DFT results

With r2SCAN+rVV10, we obtain for acetic acid adsorbed on hydroxylated monoclinic HfO2(-111), with 2.3 terminal OH, 2.3 bridging OH and 2.3 H2O per nm² (not dissociated, surface concentration 0.76E14 cm-2) (remark: not checked against measurements; at best metastable, as a reacted form is lower in r2SCAN+rVV10) an adsorption energy (negative if bound) of -1.52 eV.

With rev-vdW-DF2//r2SCAN+rVV10, we obtain for atomic H adsorbed on hydroxylated wurtzite ZnO(10-10), with 3.0 terminal OH, 3.0 bridging OH and 3.0 H2O per nm² (coverage 0.75 per nm²) (remark: not checked against measurements; a self-trapped state could be lower; the gap nearly closes, so it's sensitive to the cell and method) an adsorption energy (negative if bound) of -2.38 eV and an adsorption energy (against half a free H2 molecule) of 0.05 eV.

Calculations on SiH(NMe2)3 adsorbed on amorphous SiO2 with 4.1 Si-CH3 per nm² (not dissociated, surface concentration 0.69E14 cm-2) with rev-vdW-DF2//r2SCAN+rVV10 (remark: not checked against measurements; one small patch, and a learned potential made the glass) yield an adsorption energy (negative if bound) of -0.62 eV.

Calculations on Br adatom on clean Mo(110) (coverage of 0.89 nm⁻²) with r2SCAN+rVV10 (remark: this method missed its lab check) yield an adsorption energy (negative if bound) of -4.24 eV and an adsorption energy (against half a free Br2 molecule) of -3.07 eV.